First-principles data

According to GW (G₀W₀@PBEsol), dolomite-type CaB₂SnO₆ has a calculated VBM–CBM gap of 6.32 eV.
According to HSE06@PBE, Sb₄SeS₃I₄ [Pm] has a calculated VBM–CBM gap of 2.07 eV.
According to DFT (PBEsol), a (110)-oriented Au₃Cu surface [P4/mmm] (4.1 Å thick layer) has a calculated VBM–CBM gap of 0.00 eV. In the lab, bulk Au3Cu (ordered L1_2, Pm-3m) shows a band gap of 0 eV (metallic, no gap).
At the r²SCAN+D3(BJ)-ATM level, the (10-10) surface of delta-AuSn [P63/mmc] (3.8 Å film) shows a calculated VBM–CBM gap of 0.00 eV. Experiment gives bulk AuSn (B8_1, P63/mmc) a band gap of 0 eV (a metal, no gap).
At the hybrid DFT (HSE06) level, InAl₂GaAs₃Sb [Cm] shows a calculated VBM–CBM gap of 0.88 eV.
At the HSE06@PBE level, a film, in (110) orientation, of LiI (roughly 11 angstroms thick) shows a calculated VBM–CBM gap of 4.47 eV.
At the DFT (LDA) level, a free-standing 2D crystal of ordered Sc₂Se₀.₅Te₂.₅ [Cm] (2 layers thick) shows a calculated VBM–CBM gap of 0.37 eV.
According to DFT (PBEsol), a (001)-oriented TiWAl surface [Fmm2] (20.9 Å thick layer) has a calculated VBM–CBM gap of 0.00 eV.
According to DFT (PBE), a (10-10)-oriented MnCoS₂ surface [P-3m1] (11.3 Å thick layer) (remark: doubtful) has a calculated VBM–CBM gap of 0.00 eV.
According to PBE+D3(BJ), a (010)-oriented InGaAl₂N₄ surface [Cm] (8.1 Å thick layer) has a calculated VBM–CBM gap of 1.49 eV.
At the DFT (PBEsol) level, Pb₉Cd₃Se₄S₂Te₆ [C2/m] shows a calculated VBM–CBM gap of 0.42 eV.
According to PBE0@PBE, a (100)-oriented PbSnSe₂ surface [P4/nmm] (8.7 Å thick layer) has a calculated VBM–CBM gap of 1.91 eV.